Computed values

We ran LAK on r2SCAN geometries on a Ga atom (neighbours O at 1.85, 1.86, 1.86 and 1.87 Å; nearest metal Ga at 3.11 Å; 1.67 Å from the defect) at an O vacancy (charge +1; the missing O was bonded to 2 Ga and 1 Zn; nearest metals Ga at 1.7 Å, Ga at 2.5 Å, Zn at 2.8 Å, Ga at 3.4 Å and Ga at 3.6 Å) in amorphous Ga-Zn oxide (Ga:Zn = 5:1) (remark: not checked against measurements; a learned potential made the glass; it may ionize in a larger cell; the isotropic part lacks core polarization; this form is never the stable one in HSE06) and found that its ⁶⁹Ga isotropic HFC constant is 235 MHz, its ⁶⁹Ga principal hyperfine coupling (smallest in magnitude) is 229 MHz, its principal ⁶⁹Ga hyperfine coupling constant of intermediate magnitude is 230 MHz and its principal value of A(⁶⁹Ga) with the largest magnitude is 246 MHz.

We ran LAK on r2SCAN geometries on a Ga atom (neighbours O at 1.89, 1.90, 2.00, 2.01 and 2.06 Å; nearest metal Ga at 2.96 Å; 2.02 Å from the defect) at an O vacancy (charge +1; the missing O was bonded to 3 Ga; nearest metals Ga at 1.7 Å, Ga at 1.9 Å, Ga at 2.0 Å, Ga at 3.1 Å and Ga at 3.4 Å) in a-Ga2O3 (remark: not checked against measurements; a learned potential made the glass; the isotropic part lacks core polarization; this form is never the stable one in HSE06) and found that its ⁶⁹Ga isotropic HFC constant is 108 MHz, its ⁶⁹Ga principal hyperfine coupling (smallest in magnitude) is 100 MHz, its principal ⁶⁹Ga hyperfine coupling constant of intermediate magnitude is 100 MHz and its principal value of A(⁶⁹Ga) with the largest magnitude is 123 MHz.

When a Ga atom (neighbours O at 1.79, 1.80 and 1.87 Å; nearest metal Zn at 2.87 Å; 1.6 Å from the defect) with the most spin in its sphere at an O vacancy (charge +1; the missing O was bonded to 2 In, 1 Ga and 1 Zn; nearest metals Ga at 1.6 Å, Zn at 2.0 Å, In at 2.1 Å, In at 2.5 Å and Zn at 3.3 Å) in amorphous InGaZnO4 (cooled at 3 K/ps) is calculated with LAK on r2SCAN geometries (remark: not checked against measurements; a learned potential made the glass; the isotropic part lacks core polarization; this form is never the stable one in HSE06), the ⁶⁹Ga isotropic HFC constant is 553 MHz, the ⁶⁹Ga principal hyperfine coupling (smallest in magnitude) is 496 MHz, the principal ⁶⁹Ga hyperfine coupling constant of intermediate magnitude is 500 MHz and the principal value of A(⁶⁹Ga) with the largest magnitude is 664 MHz.